Computed values

Task: estimate the DD-r2SCAN result for substitutional Pd on the Ga site in wurtzite GaN (minimum-energy configuration at every charge state) (remark: not checked against measurements).
Answer: min eig(Pij), elastic dipole tensor, q = -1, EF − E_VBM = 0 (positive for expansion) 6.7 eV, P2 (principal elastic dipole components ordered P1 ≤ P2 ≤ P3, positive = expansive), q = -1, EF = E_VBM 8.8 eV and P1 in the -1 charge state for EF = Ev (elastic dipole principal values ordered P1 ≥ P2 ≥ P3, positive for dilatation of the crystal) 10.9 eV

Task: estimate the HSE06 result for substitutional F on the O site paired with substitutional Al on the Hf site in o-HfO₂ (Pca2₁) (minimum-energy configuration at every charge state) (remark: not checked against measurements).
Answer: min eig(Pij), elastic dipole tensor, q = -2, EF − E_VBM = 0 (positive for expansion) -9.7 eV, P2 (principal elastic dipole components ordered P1 ≤ P2 ≤ P3, positive = expansive), q = -2, EF = E_VBM -3.8 eV and P1 in the -2 charge state for EF = Ev (elastic dipole principal values ordered P1 ≥ P2 ≥ P3, positive for dilatation of the crystal) 4.1 eV

Q: What does HSE06 give for Re on Zr's site in monoclinic ZrO2 (P21/c) (in its lowest form at each charge) (remark: the supercell may bias an open shell's anisotropy; not checked against measurements)?
A: The min eig(Pij), elastic dipole tensor, q = +1, EF − E_VBM = 0 (positive for expansion) is -10.4 eV, the P2 (principal elastic dipole components ordered P1 ≤ P2 ≤ P3, positive = expansive), q = +1, EF = E_VBM is -7.8 eV and the P1 in the +1 charge state for EF = Ev (elastic dipole principal values ordered P1 ≥ P2 ≥ P3, positive for dilatation of the crystal) is -4.7 eV.

Q: What does r²SCAN give for a H interstitial paired with a H interstitial in β-Si₃N₄ (minimum-energy configuration at every charge state) (remark: the pair may not be bound; not checked against measurements)?
A: The min eig(Pij), elastic dipole tensor, q = -2, EF − E_VBM = 0 (positive for expansion) is 5.9 eV, the P2 (principal elastic dipole components ordered P1 ≤ P2 ≤ P3, positive = expansive), q = -2, EF = E_VBM is 13.8 eV and the P1 in the -2 charge state for EF = Ev (elastic dipole principal values ordered P1 ≥ P2 ≥ P3, positive for dilatation of the crystal) is 19.1 eV.

Task: estimate the r²SCAN result for substitutional Cu on the Si site in sinoite (Si₂N₂O) (minimum-energy configuration at every charge state) (remark: the supercell may bias an open shell's anisotropy; not checked against measurements).
Answer: min eig(Pij), elastic dipole tensor, q = -1, EF − E_VBM = 0 (positive for expansion) 3.9 eV, P2 (principal elastic dipole components ordered P1 ≤ P2 ≤ P3, positive = expansive), q = -1, EF = E_VBM 6.6 eV and P1 in the -1 charge state for EF = Ev (elastic dipole principal values ordered P1 ≥ P2 ≥ P3, positive for dilatation of the crystal) 12.5 eV

Task: estimate the DD-r2SCAN result for N on C's site next to a vacancy of C in C (Fd-3m) (in its lowest form at each charge).
Answer: min eig(Pij), elastic dipole tensor, q = -1, EF − E_VBM = 0 (positive for expansion) -4.5 eV, P2 (principal elastic dipole components ordered P1 ≤ P2 ≤ P3, positive = expansive), q = -1, EF = E_VBM -4.5 eV and P1 in the -1 charge state for EF = Ev (elastic dipole principal values ordered P1 ≥ P2 ≥ P3, positive for dilatation of the crystal) 8.4 eV

Q: What does PBEsol give for Ti on Ni's site in MnP-type NiSi (Pnma) (remark: not checked against measurements)?
A: The lowest principal value of the force dipole tensor (positive when it dilates the crystal) is 8.6 eV, the intermediate eigenvalue of the elastic dipole tensor (positive for lattice expansion) is 8.9 eV and the largest eigenvalue of the defect force-dipole tensor (positive when the defect expands the lattice) is 10.9 eV.

Task: estimate the PBEsol result for Ca on Al's site next to a vacancy of Al in wurtzite AlN (P63mc) (in the lowest form on its migration path) (remark: the pair may not be bound; not checked against measurements).
Answer: min eig(Pij), elastic dipole tensor, q = -4, EF − E_VBM = 0 (positive for expansion) -9.8 eV, P2 (principal elastic dipole components ordered P1 ≤ P2 ≤ P3, positive = expansive), q = -4, EF = E_VBM 41.1 eV and P1 in the -4 charge state for EF = Ev (elastic dipole principal values ordered P1 ≥ P2 ≥ P3, positive for dilatation of the crystal) 41.8 eV